With r2SCAN, we obtain for CoPd3 [Pm-3m] a crystal density of 11.01 g/cm3, an energy relative to the most stable decomposition products of 30 meV per atom and a cohesive energy (E_coh) of 4.23 eV atom⁻¹. Calculations on PbCd12Zn3Se16 [I-43m] with r2SCAN+rVV10 yield an E_form of -0.71 eV atom⁻¹. Calculations on BaYCuS3 [Cmcm] with HSE06 yield a calculated Eg of 2.15 eV. Calculations on Ti15VS32 [R-3m] with r2SCANh yield an average volume per atom of 19.6 Å³/atom.